compound & symmetry & functional & result \\
\hline
Pb$_2$CdSeO$_6$ & No. 225 & r2SCANh & theoretical energy band gap 2.05 eV \\
C$_8$H$_2$I$_4$O$_4$ & No. 12 & vdW-DF-cx & hole effective mass m$_h$* harmonically averaged over directions 1.448 m_e \\